Simulation summary

InGa6P5As2 in R3m, neutral Ga vacancy (site 1 of 6), supercell size: 42 atoms
functional: r2SCAN
average outward breathing displacement of the defect's nearest neighbours: -0.042 angstrom
maximum change in position of a host atom: 0.165 angstrom

MnAl (manganese aluminum) in Pmma, (100) slab, d_slab = 8.5 Å
functional: HSE06
density of states N(E) averaged over approximately EF ± 0.2 eV: 0.389 states/eV per atom
spin polarisation in the vicinity of the Fermi level: -12.25 %
largest local spin magnetic moment μ_spin: 3.885 μB

Ni4AgS8 in F-43m
functional: MS-B86bl
calculated band gap: 0.00 eV

FeCo4, (0001)-oriented film, t_film ≈ 8 Å, surface ∥ parent {111}_cubic, outermost Co → Ni
functional: vdW-DF2
electron work function: 4.90 eV

Mn2ZnC in R-3m, Ge substituting for C, 1 in 7
functional: PET-OMat-S (machine-learned potential)
substitution energy: 2.65 eV

K2Cu4Nb2TeSe7 in P1, middle one of the dopant pairs
functional: CHGNet 0.3.0 (machine-learned potential)
pair binding energy (negative = bound): 0.000 eV

CoCuAl3 in R3m
functional: PBEsol
lattice parameter a: 2.740 angstrom
lattice parameter c: 31.38 angstrom

Zn7S5SeTe in R3m, neutral Zn vacancy (site 2 of 7), 42-atom supercell, referenced to the pure elements
functional: MACE-MPA-0 (machine-learned potential)
formation energy: 2.27 eV

Ta4ZnGaC2 in P-6m2, (11-20) surface, 7.7 Å film
functional: HSE06
electron work function: 3.77 eV

CsRbHCl in R3m, (11-20) surface, 6.8 Å film
functional: HSE06
calculated band gap: 3.35 eV

(110)-oriented Ni3Cu surface in P4/mmm, d_slab = 7.0 Å
functional: PBEsol
calculated band gap: 0.00 eV

(100)-oriented Y4SiSe3 surface in I4/mmm, d_slab = 5.7 Å
functional: SG4
electron work function: 3.04 eV

V4Mo5 in C2/m, neutral V vacancy (site 1 of 2), 36-atom cell
functional: r2SCAN
maximum change in position of a host atom: 0.059 angstrom

H2P2ZrO6, F dopant on an O site in a sheet, 1-in-18 replacement
functional: HSE06
remark: doubtful
electron affinity χ: 1.23 eV

Ta6W5Ru in Immm
functional: r2SCAN
density of states N(E) averaged over approximately EF ± 0.4 eV: 0.549 states/eV per atom

Cr23C6 in Fm-3m, Re dopant on a Cr site (12-fold site), 1-in-23 replacement
functional: LDA
density of states N(E) averaged over approximately EF ± 0.4 eV: 0.820 states/eV per atom

NiMoO4 (nickel molybdate) in Cmcm, (110) slab, d_slab = 4.7 Å
functional: r2SCAN
electron affinity χ: 5.83 eV

(010)-oriented TiV6Mo5 surface in Cmmm, d_slab = 19.4 Å
functional: r2SCAN
E_surf: 2.77 J/m²

TaMoN in P4/nmm, Mn substituting for Mo, 1 in 8
functional: HSE06
substitution energy: 2.06 eV

Sr3SiO in Imma, Sb dopant on a Si site, 1-in-8 replacement
functional: RS-DDH
remark: doubtful
net spin magnetization integrated over the cell: 1 μB

TiMnFe4 in F-43m
functional: r2SCAN
remark: doubtful
lattice parameter a: 6.763 angstrom

luzonite Cu3AsS4, Au dopant on an As site, 1-in-4 replacement
functional: HSE06
density of states N(E) averaged over approximately EF ± 0.4 eV: 0.218 states/eV per atom

Cu3PS4 (copper thiophosphate) in Pmn2_1, Pd dopant on a Cu site (site 1 of 2), 1-in-12 replacement
functional: LDA
remark: doubtful: it includes the strain energy of another functional's geometry
substitution energy: 0.94 eV

In3Se4 in C2/m
functional: MACE-MPA-0 (machine-learned potential)
atomic volume: 27.2 Å³ per atom